According to LAK, V_O in TaN(001)/a-SiO$_{2}$/TaN(001) with 4.0 additional O/nm² (2.2 Å from the electrode's outer plane at interface 1, at a site bonded to 1 Si + 1 Ta, 8.0×10¹³ per cm²) (remark: one site in one model; in the electrode's N vacancy, the O ends in a void beside the site; not checked against measurements) has a ΔE$_{scav}$ for O from this site to an interstitial position in the bulk-like part of the electrode (< 0 favourable) of 3.97 eV and an O scavenging energy with this site's O substituting at an already empty N site in the electrode (negative = energy gain) of 4.29 eV.